DFT results

compound & system & theory & remark & result \\
\hline
a-In–Ga–Zn–O with cation ratio In:Ga:Zn = 1:3:6 & O atom (neighbours Ga at 1.90 Å (which has 4 O), Zn at 2.02 Å (4 O), In at 2.10 Å (5 O), Zn at 2.41 Å (5 O); 2.47 Å from the defect) at an O vacancy (charge 0; the missing O was bonded to 1 In, 1 Ga and 2 Zn; nearest metals Zn at 1.6 Å, Zn at 1.7 Å, In at 2.2 Å, Ga at 2.4 Å and Zn at 2.8 Å) & LAK with a full core hole on r²SCAN geometries & such values missed their lab check; a learned potential made the glass & shift of the onset of the O K-edge absorption (relative to the same atom without the defect) -0.23 eV; shift of the centroid of the O K-edge absorption (relative to the same atom without the defect) -0.16 eV \\
a-In–Ga–Zn–O with cation ratio In:Ga:Zn = 5:1:6 & In atom (bonded to 5 O; 2.61 Å from the defect) at interstitial H (charge +1; as a hydroxyl; nearest metals Zn at 2.2 Å, In at 2.5 Å, Zn at 2.5 Å, In at 2.5 Å and In at 2.6 Å) & HSE06 on r²SCAN geometries & such values missed their lab check, which had only other elements; a learned potential made the glass; the sign means little, as η is near 1 & quadrupole coupling C_Q of ¹¹⁵In -190 MHz \\